amorphous In-Ga-Zn oxide (In:Ga:Zn = 1:3:6), In atom (neighbours O at 2.02, 2.03, 2.08 and 2.12 Å; nearest metal Zn at 3.11 Å; 2.03 Å from the defect) at an O vacancy (charge +1; the missing O was bonded to 1 In, 1 Ga and 2 Zn; nearest metals Ga at 1.8 Å, In at 2.0 Å, Zn at 2.1 Å, Zn at 2.1 Å and Zn at 3.5 Å) by HSE06 on r2SCAN geometries (remark: a learned potential made the glass; this form is never the stable one in HSE06) → net s spin on the atom (in its PAW sphere) 0.011 electrons, net p spin on the atom (in its PAW sphere) 0.010 electrons, net d spin on the atom (in its PAW sphere) 0.008 electrons
RuO(CH2CHCHCH2) on Ru(10-15) by rev-vdW-DF2 (remark: a bond is so stretched that an adsorbate may be little more than its pieces) → net Bader charge on the adsorbate -0.79 e, work function change on adsorption (one adsorbate per 1.35 nm²) -0.34 eV, highest harmonic wavenumber of the adsorbate 3070 cm-1